Calculations on the 28 Zn atoms in amorphous oxide with a metal composition of In:Ga:Zn = 2:1:2 (pristine structure from quench run 7) with r2SCAN meta-GGA (remark: not checked against measurements; a learned potential made the glass) yield an initial-state Zn 1s core-electron binding energy (CEBE) relative to the mean of all Zn atoms, averaged across the 23 with bonds to 4 O of 0.03 eV and an initial-state Zn 1s core-electron binding energy (CEBE) relative to the mean of all Zn atoms, averaged across the 5 with bonds to 5 O of -0.15 eV.